Simulation summary

Q: What does r2SCAN+rVV10 give for PuIn₂NaI₆ [R3, #146]?
A: The cell volume per atom is 42.4 A^3/atom.

Task: estimate the DFT (r2SCAN) result for Al₉Pd₃La₂ [C2/c, #15].
Answer: cell volume per atom 18.0 A^3/atom

Q: What does r2SCAN+U give for NiPdB₂O₆ [R-3, #148]?
A: The cell volume per atom is 9.0 A^3/atom.

Task: estimate the DFT (r2SCAN) result for La4PNS2 [P2/m].
Answer: cell volume per atom 24.4 A^3/atom

Q: What does r2SCAN+U give for CsUCl6 [R-3m]?
A: The cell volume per atom is 36.0 A^3/atom.

Q: What does r2SCAN+U give for MgNi₃P₄O₁₄ [P2₁/c, #14]?
A: The cell volume per atom is 10.5 A^3/atom.

Task: estimate the DFT (r2SCAN) result for Ba₂Ge₃ [Cmcm, #63].
Answer: cell volume per atom 30.1 A^3/atom

Task: estimate the r2SCAN+rVV10 result for ordered TaTe₁.₅S₀.₅ [P-1, #2].
Answer: cell volume per atom 25.4 A^3/atom